Relaxed structures from a DFT study of In on Zn's site at the Zn core of the 30° Shockley partial in ZnSe (F-43m)

They can include metastable forms and reference structures, such as a clean host or a free molecule. Learned potentials proposed many of the starting structures, and made any amorphous part.

The defect in the dipole's cell (InSe288Zn287, net moment 1 μB), relaxed in r2SCAN:
576
Lattice="21.4935 -19.6491 0.9503 20.2659 19.6491 -1.1305 0 0 16.0278" pbc="T T T"
Se 11.01 9.373 -0.546
Zn 27.239 10.266 -0.518
Se 27.238 12.692 -0.479
Se 15.693 6.108 -0.382
Se 22.667 6.132 -0.35
Zn 24.957 6.977 -0.411
Se 17.99 9.384 -0.375
Se 24.94 9.414 -0.426
Zn 13.335 10.17 -0.439
Zn 20.304 10.209 -0.372
Se 13.363 12.649 -0.432
Zn 15.694 13.462 -0.353
Zn 22.635 13.5 -0.38
Zn 22.723 3.687 -0.274
Zn 18.002 6.925 -0.347
Se 20.317 12.662 -0.346
Se 22.674 15.947 -0.311
Zn 18.095 16.759 -0.262
Se 25.243 -0.427 -0.085
Zn 20.608 0.407 -0.094
Zn 27.488 0.458 -0.115
Zn 13.694 0.39 -0.038
Se 29.856 -3.762 0.092
Se 16.157 -3.692 0.143
Zn 18.441 -2.866 0.077
Zn 25.393 -2.887 0.1
Se 13.915 -6.965 0.331
Zn 30.112 -6.222 0.287
Zn 11.545 -2.862 0.287
Zn 9.291 -6.142 0.545
Se 9.273 -3.728 0.616
Se 37.251 -3.717 0.675
In 32.422 -2.96 0.721
Zn 4.732 -2.849 0.752
Se 39.697 -0.427 0.817
Se 4.81 -0.401 0.858
Se 32.841 -0.222 0.908
Zn 37.426 0.425 0.873
Zn 9.392 0.279 1.049
Zn 2.546 0.428 0.957
Se 37.583 2.874 1.067
Zn 5.126 3.673 1.194
Zn 33.089 3.807 1.215
Se 33.068 6.223 1.278
Zn 30.743 0.726 1.435
Se 9.819 2.76 1.364
Zn 7.522 6.89 1.396
Se 30.746 3.085 1.465
Se 12.167 6.042 1.53
Zn 28.411 7.039 1.462
Se 28.407 9.459 1.474
Zn 26.087 13.515 1.538
Zn 12.173 3.532 1.585
Se 26.134 6.159 1.588
Zn 14.482 6.875 1.608
Se 14.497 9.352 1.572
Se 21.468 9.395 1.629
Zn 16.815 10.179 1.626
Zn 23.774 10.231 1.584
Se 16.844 12.646 1.649
Se 23.776 12.671 1.614
Se 16.957 2.848 1.718
Se 23.901 2.857 1.737
Zn 19.25 3.668 1.739
Zn 26.162 3.725 1.656
Se 19.188 6.121 1.662
Zn 21.489 6.947 1.651
Zn 19.169 13.477 1.663
Se 19.226 15.934 1.736
Zn 21.552 16.778 1.706
Se 21.786 -0.42 1.924
Se 28.725 -0.412 1.907
Zn 17.146 0.399 1.908
Zn 24.063 0.413 1.904
Se 14.88 -0.426 1.967
Se 24.255 -16.767 2.11
Zn 19.645 -15.943 2.14
Se 19.618 -3.683 2.09
Se 26.581 -3.684 2.138
Zn 14.97 -2.867 2.135
Zn 21.912 -2.871 2.074
Se 19.702 -13.492 2.211
Se 26.662 -13.507 2.222
Zn 22.028 -12.675 2.19
Se 22.035 -10.218 2.209
Zn 17.414 -9.385 2.25
Zn 24.357 -9.417 2.223
Se 24.336 -6.953 2.184
Se 17.379 -6.946 2.227
Zn 26.655 -6.162 2.225
Zn 19.682 -6.132 2.176
Zn 28.898 -2.914 2.154
Zn 15.126 -12.631 2.299
Se 29.02 -10.268 2.309
Se 15.102 -10.203 2.332
Se 31.358 -6.947 2.319
Zn 12.747 -6.132 2.335
Se 12.702 -3.715 2.285
Zn 31.34 -9.447 2.39
Zn 10.458 -9.38 2.486
Se 10.444 -6.96 2.532
Zn 33.721 -6.244 2.549
Zn 8.136 -2.821 2.629
Se 5.832 -3.707 2.739
Zn 36.225 -2.889 2.739
Se 33.941 -3.786 2.808
Zn 40.87 0.421 2.829
Se 36.266 -0.421 2.876
Zn 6.018 0.369 2.868
Se 8.227 -0.462 2.979
Se 1.386 -0.413 2.953
Zn 34.042 0.527 2.951
Zn 36.499 3.738 3.09
Se 6.265 2.841 3.198
Se 34.167 2.942 3.214
Zn 31.912 7.037 3.299
Zn 8.666 3.5 3.381
Se 8.673 6.029 3.403
Zn 29.548 3.851 3.488
Se 29.588 6.254 3.459
Zn 10.988 6.869 3.51
Se 11.005 9.362 3.458
Zn 27.239 10.266 3.49
Se 27.237 12.691 3.527
Se 13.434 2.799 3.627
Se 15.69 6.1 3.622
Zn 24.957 6.977 3.595
Se 17.99 9.38 3.631
Se 24.939 9.414 3.58
Zn 13.338 10.138 3.58
Zn 20.303 10.208 3.634
Se 13.379 12.607 3.606
Zn 22.636 13.501 3.627
Se 27.338 2.888 3.664
Zn 15.727 3.635 3.695
Zn 22.723 3.688 3.732
Se 22.666 6.133 3.656
Zn 17.999 6.92 3.657
Se 20.319 12.661 3.661
Zn 15.702 13.447 3.661
Se 22.675 15.948 3.7
Se 20.44 2.855 3.755
Zn 18.135 16.76 3.772
Se 11.442 -0.509 3.854
Se 18.325 -0.417 3.929
Se 25.251 -0.423 3.922
Zn 20.604 0.407 3.911
Zn 27.498 0.46 3.888
Zn 13.65 0.325 3.973
Se 20.774 -16.774 4.135
Zn 23.112 -15.947 4.116
Se 16.149 -3.684 4.147
Se 23.097 -3.685 4.094
Zn 18.436 -2.864 4.083
Zn 25.398 -2.883 4.123
Se 23.176 -13.487 4.19
Zn 18.574 -12.656 4.224
Zn 25.51 -12.684 4.218
Se 18.567 -10.211 4.248
Se 25.531 -10.214 4.229
Zn 20.882 -9.399 4.214
Se 20.855 -6.947 4.182
Se 27.868 -6.938 4.237
Zn 16.208 -6.123 4.232
Zn 23.165 -6.143 4.181
Se 30.227 -3.614 4.184
Se 16.254 -13.475 4.291
Zn 13.941 -9.383 4.344
Zn 27.862 -9.423 4.292
Se 13.912 -6.957 4.334
Zn 30.194 -6.123 4.306
Zn 11.561 -2.841 4.325
Se 11.626 -10.192 4.473
Zn 9.286 -6.127 4.555
Se 9.271 -3.72 4.613
Zn 32.583 -2.92 4.642
Se 37.311 -3.736 4.736
Zn 4.732 -2.85 4.763
Se 39.712 -0.426 4.829
Se 4.81 -0.402 4.881
Se 32.786 -0.414 4.887
Zn 37.44 0.421 4.889
Zn 2.548 0.429 4.97
Se 37.594 2.869 5.08
Zn 5.115 3.682 5.186
Zn 33.084 3.819 5.237
Se 33.064 6.229 5.291
Zn 30.754 0.676 5.414
Se 9.899 2.767 5.436
Zn 7.515 6.91 5.37
Se 30.758 3.042 5.464
Se 12.186 6.085 5.535
Zn 28.407 7.043 5.475
Se 28.405 9.462 5.483
Zn 26.095 13.521 5.543
Zn 12.206 3.603 5.583
Se 26.132 6.159 5.594
Zn 14.505 6.884 5.619
Se 14.511 9.353 5.591
Se 21.47 9.397 5.635
Zn 16.826 10.178 5.637
Zn 23.776 10.235 5.59
Se 23.782 12.676 5.621
Se 16.951 2.849 5.721
Se 23.899 2.86 5.744
Zn 19.245 3.669 5.743
Zn 26.16 3.725 5.662
Se 19.186 6.122 5.668
Zn 21.488 6.948 5.657
Se 16.855 12.641 5.665
Zn 19.175 13.472 5.674
Zn 21.564 16.78 5.723
Zn 10.276 0.279 5.766
Se 19.245 15.928 5.765
Se 21.785 -0.418 5.928
Se 28.715 -0.407 5.919
Zn 17.144 0.401 5.919
Zn 24.062 0.417 5.905
Se 14.88 -0.429 5.983
Se 24.249 -16.764 6.117
Se 19.617 -3.682 6.094
Se 26.643 -3.674 6.128
Zn 21.912 -2.869 6.081
Zn 19.654 -15.941 6.15
Se 19.708 -13.49 6.22
Se 26.659 -13.498 6.223
Zn 22.034 -12.67 6.198
Se 22.045 -10.213 6.216
Zn 24.368 -9.408 6.229
Se 17.379 -6.946 6.232
Se 24.357 -6.943 6.189
Zn 26.678 -6.151 6.23
Zn 19.683 -6.13 6.182
Zn 14.975 -2.867 6.151
Zn 28.97 -2.897 6.151
Zn 15.125 -12.632 6.307
Se 29.02 -10.252 6.306
Se 15.102 -10.203 6.337
Zn 17.413 -9.386 6.256
Se 31.358 -6.953 6.335
Zn 12.749 -6.146 6.35
Se 12.711 -3.729 6.301
Zn 31.343 -9.448 6.395
Zn 10.457 -9.384 6.492
Se 10.443 -6.965 6.535
Zn 33.698 -6.195 6.531
Se 33.754 -3.712 6.638
Zn 8.167 -2.853 6.648
Se 5.848 -3.696 6.747
Zn 36.108 -2.906 6.703
Zn 40.868 0.422 6.843
Se 8.217 -0.435 6.905
Se 36.244 -0.436 6.87
Zn 5.986 0.446 6.876
Zn 34.001 0.462 6.915
Se 1.383 -0.411 6.964
Zn 36.482 3.72 7.093
Se 6.278 2.887 7.193
Se 34.155 2.89 7.206
Zn 31.906 7.037 7.311
Zn 8.675 3.622 7.367
Se 8.668 6.104 7.395
Zn 29.553 3.831 7.482
Se 29.588 6.238 7.462
Zn 11.003 6.883 7.524
Se 11.01 9.375 7.467
Zn 27.237 10.268 7.499
Se 27.237 12.693 7.535
Se 13.446 2.828 7.633
Se 15.697 6.101 7.635
Zn 24.955 6.979 7.6
Se 17.996 9.378 7.643
Se 24.938 9.416 7.587
Zn 13.335 10.169 7.578
Zn 20.308 10.205 7.644
Se 13.365 12.646 7.587
Zn 22.64 13.499 7.636
Se 27.335 2.89 7.67
Zn 15.749 3.641 7.711
Zn 22.72 3.69 7.737
Se 22.664 6.135 7.662
Zn 18.005 6.92 7.669
Se 20.324 12.657 7.672
Zn 15.695 13.455 7.663
Se 22.685 15.945 7.711
Se 20.436 2.857 7.76
Zn 18.089 16.758 7.761
Se 11.452 -0.463 7.936
Se 18.327 -0.418 7.934
Se 25.244 -0.423 7.924
Zn 20.603 0.411 7.914
Zn 27.487 0.464 7.896
Zn 13.694 0.389 7.976
Se 20.777 -16.774 8.147
Zn 23.114 -15.946 8.128
Se 23.113 -3.682 8.089
Zn 18.433 -2.864 8.086
Zn 25.422 -2.883 8.106
Se 23.178 -13.487 8.199
Zn 18.568 -12.663 8.23
Zn 25.515 -12.687 8.229
Se 25.532 -10.218 8.238
Zn 20.882 -9.4 8.219
Se 20.859 -6.946 8.186
Se 27.866 -6.948 8.249
Zn 16.208 -6.129 8.237
Zn 23.17 -6.141 8.182
Se 16.152 -3.692 8.154
Se 30.205 -3.627 8.209
Se 16.247 -13.489 8.297
Se 18.566 -10.215 8.254
Zn 27.865 -9.435 8.304
Se 13.914 -6.966 8.344
Zn 30.188 -6.133 8.319
Zn 11.544 -2.862 8.301
Zn 13.94 -9.391 8.352
Se 11.622 -10.193 8.482
Zn 9.29 -6.141 8.558
Se 9.273 -3.727 8.63
Zn 32.552 -2.92 8.61
Se 37.245 -3.727 8.701
Zn 4.739 -2.848 8.769
Se 39.694 -0.429 8.832
Se 4.814 -0.4 8.873
Se 32.767 -0.421 8.89
Zn 37.417 0.413 8.889
Zn 2.551 0.43 8.974
Zn 9.392 0.279 9.062
Se 37.584 2.862 9.084
Zn 5.128 3.676 9.208
Zn 33.082 3.797 9.227
Se 33.063 6.212 9.291
Zn 30.737 0.672 9.416
Se 9.819 2.761 9.376
Zn 7.521 6.894 9.408
Se 30.752 3.036 9.47
Se 12.168 6.04 9.542
Zn 28.409 7.036 9.477
Se 28.406 9.457 9.488
Zn 12.174 3.531 9.598
Se 26.13 6.162 9.6
Zn 14.483 6.871 9.623
Se 14.501 9.348 9.584
Se 21.47 9.393 9.646
Zn 16.818 10.175 9.641
Zn 23.775 10.23 9.6
Se 23.779 12.67 9.63
Zn 26.088 13.516 9.554
Se 16.957 2.846 9.735
Se 23.895 2.861 9.748
Zn 26.156 3.729 9.666
Se 19.189 6.119 9.679
Zn 21.49 6.945 9.667
Se 16.848 12.641 9.664
Zn 19.17 13.471 9.677
Zn 21.552 16.776 9.722
Zn 19.25 3.667 9.755
Se 19.226 15.929 9.751
Se 21.777 -0.419 9.931
Se 28.7 -0.409 9.925
Zn 17.146 0.397 9.923
Zn 24.052 0.418 9.906
Se 14.88 -0.426 9.981
Se 24.257 -16.765 10.125
Se 19.608 -3.686 10.095
Se 26.626 -3.676 10.131
Zn 14.968 -2.868 10.148
Zn 21.899 -2.87 10.066
Zn 19.645 -15.945 10.156
Se 19.702 -13.494 10.226
Se 26.662 -13.503 10.236
Zn 22.028 -12.674 10.204
Se 22.04 -10.216 10.222
Zn 24.363 -9.411 10.235
Se 17.376 -6.95 10.239
Se 24.35 -6.946 10.195
Zn 26.67 -6.153 10.234
Zn 19.679 -6.134 10.184
Zn 28.949 -2.899 10.16
Zn 15.121 -12.64 10.312
Se 29.019 -10.263 10.323
Se 15.1 -10.211 10.344
Zn 17.41 -9.39 10.262
Se 31.353 -6.957 10.347
Zn 12.746 -6.132 10.349
Se 12.7 -3.715 10.299
Zn 31.339 -9.451 10.405
Zn 10.454 -9.378 10.499
Se 10.443 -6.959 10.546
Zn 33.69 -6.193 10.529
Se 33.737 -3.709 10.602
Zn 8.139 -2.82 10.645
Zn 36.093 -2.907 10.7
Se 5.836 -3.707 10.756
Zn 40.865 0.417 10.842
Se 36.232 -0.438 10.877
Zn 6.021 0.369 10.883
Zn 33.986 0.458 10.916
Se 8.23 -0.461 10.995
Se 1.384 -0.414 10.966
Zn 36.477 3.716 11.098
Se 6.266 2.841 11.21
Se 34.148 2.887 11.208
Zn 31.904 7.036 11.307
Zn 8.667 3.499 11.394
Se 8.673 6.028 11.413
Zn 29.551 3.828 11.491
Se 29.588 6.235 11.466
Zn 10.989 6.865 11.523
Se 11.005 9.356 11.469
Zn 27.238 10.266 11.504
Se 27.238 12.69 11.542
Se 13.435 2.798 11.642
Se 15.691 6.1 11.637
Zn 24.956 6.977 11.61
Se 17.991 9.379 11.648
Se 24.939 9.413 11.596
Zn 13.331 10.154 11.575
Zn 20.304 10.206 11.65
Se 13.364 12.629 11.576
Zn 22.636 13.499 11.642
Se 27.329 2.893 11.674
Zn 15.727 3.635 11.711
Zn 22.723 3.686 11.747
Se 22.666 6.131 11.672
Zn 18 6.92 11.674
Se 20.319 12.659 11.676
Zn 15.691 13.453 11.664
Se 22.675 15.946 11.714
Se 20.44 2.852 11.771
Zn 18.091 16.756 11.758
Se 11.444 -0.509 11.87
Se 18.324 -0.419 11.944
Se 25.228 -0.423 11.924
Zn 20.603 0.405 11.925
Zn 27.47 0.468 11.896
Zn 13.652 0.325 11.989
Se 20.774 -16.778 12.148
Zn 23.111 -15.95 12.13
Se 23.066 -3.693 12.082
Zn 18.435 -2.866 12.094
Zn 25.356 -2.884 12.079
Se 23.172 -13.491 12.203
Zn 18.563 -12.667 12.236
Zn 25.507 -12.689 12.233
Se 25.526 -10.22 12.244
Zn 20.875 -9.407 12.224
Se 20.846 -6.955 12.191
Zn 23.156 -6.151 12.185
Zn 16.206 -6.125 12.243
Se 16.148 -3.687 12.159
Se 30.185 -3.627 12.209
Se 16.242 -13.493 12.303
Se 18.56 -10.221 12.26
Zn 27.857 -9.431 12.308
Se 13.91 -6.959 12.346
Se 27.857 -6.947 12.255
Zn 30.18 -6.136 12.328
Zn 11.563 -2.841 12.341
Zn 13.938 -9.386 12.355
Se 11.622 -10.194 12.484
Zn 9.286 -6.127 12.57
Se 9.274 -3.72 12.629
Zn 32.539 -2.918 12.583
Se 37.25 -3.728 12.689
Zn 4.732 -2.851 12.778
Se 39.695 -0.43 12.833
Se 4.809 -0.403 12.894
Se 32.769 -0.421 12.908
Zn 37.421 0.414 12.889
Zn 2.545 0.425 12.983
Se 37.586 2.863 13.087
Zn 5.114 3.675 13.199
Zn 33.073 3.813 13.22
Se 33.059 6.224 13.293
Zn 30.727 0.66 13.418
Se 9.899 2.766 13.45
Zn 7.513 6.898 13.382
Se 30.75 3.027 13.479
Se 12.186 6.086 13.55
Zn 28.409 7.038 13.48
Se 28.406 9.458 13.494
Zn 12.207 3.603 13.597
Se 26.132 6.158 13.609
Zn 14.502 6.895 13.628
Se 14.503 9.367 13.593
Zn 16.821 10.186 13.647
Zn 23.776 10.234 13.606
Se 23.782 12.675 13.636
Zn 26.094 13.52 13.558
Se 16.952 2.848 13.737
Zn 26.159 3.725 13.678
Se 19.187 6.121 13.684
Zn 21.489 6.947 13.673
Se 21.47 9.396 13.651
Se 16.844 12.651 13.67
Zn 19.168 13.476 13.683
Zn 21.547 16.778 13.727
Zn 10.276 0.279 13.779
Se 23.899 2.855 13.759
Zn 19.247 3.667 13.76
Se 19.222 15.932 13.754
Se 21.782 -0.422 13.943
Se 28.678 -0.412 13.916
Zn 17.147 0.4 13.935
Zn 24.059 0.411 13.921
Se 14.883 -0.429 13.999
Se 24.247 -16.769 14.131
Se 19.613 -3.686 14.106
Se 26.512 -3.701 14.1
Zn 21.908 -2.873 14.088
Zn 28.8 -2.911 14.074
Zn 19.646 -15.947 14.159
Se 19.699 -13.497 14.232
Se 26.656 -13.507 14.236
Zn 22.025 -12.68 14.21
Se 22.03 -10.224 14.229
Zn 24.352 -9.425 14.241
Se 24.325 -6.963 14.2
Se 17.376 -6.949 14.244
Zn 26.643 -6.175 14.237
Zn 19.679 -6.134 14.193
Zn 14.979 -2.868 14.167
Zn 15.12 -12.636 14.316
Se 29.013 -10.267 14.32
Se 15.098 -10.206 14.348
Zn 17.41 -9.389 14.268
Se 31.349 -6.974 14.348
Se 12.714 -3.729 14.317
Zn 31.338 -9.466 14.406
Zn 12.75 -6.147 14.364
Zn 10.457 -9.385 14.505
Se 10.445 -6.966 14.549
Zn 33.695 -6.225 14.521
Se 33.781 -3.747 14.531
Zn 8.167 -2.853 14.663
Zn 36.116 -2.9 14.695
Se 5.848 -3.697 14.761
Zn 40.859 0.417 14.848
Se 8.216 -0.435 14.919
Se 36.243 -0.431 14.882
Zn 5.985 0.443 14.89
Zn 34.026 0.523 14.889
Se 1.376 -0.413 14.974
Zn 36.493 3.739 15.098
Se 6.277 2.884 15.208
Se 34.164 2.94 15.2
Zn 31.909 7.035 15.321
Zn 8.675 3.619 15.381
Se 8.667 6.1 15.41
Zn 29.548 3.839 15.492
Se 29.588 6.244 15.47
Zn 11.002 6.881 15.539
Se 13.446 2.829 15.647
Se 27.335 2.885 15.685
Zn 15.748 3.646 15.723
Se 20.44 2.854 15.776
Se 11.453 -0.463 15.949
Se 18.331 -0.419 15.951
Zn 23.107 -15.956 16.14
Se 23.09 -3.688 16.109
Se 20.769 -16.779 16.156
Se 23.166 -13.499 16.212
Zn 18.57 -12.658 16.243
Zn 25.503 -12.71 16.242
Zn 20.878 -9.402 16.233
Se 20.848 -6.95 16.201
Zn 23.158 -6.147 16.199
Se 16.25 -13.474 16.308
Se 18.563 -10.213 16.268
Se 25.504 -10.246 16.252
Zn 27.836 -9.484 16.319
Se 27.799 -7.013 16.26
Zn 16.211 -6.129 16.252
Zn 13.941 -9.39 16.365
Se 11.624 -10.194 16.494
